## lone Ru adatom on a double pseudomorphic Ir layer supported on Ru(0001)
RPBE results
remark: the same calculation in r2SCAN+rVV10 missed its lab check on metal adatoms; functionals disagree on its spin; the added element's arrangement is assumed
energy of adsorption from the free atom (negative for stable adsorption): -4.636 eV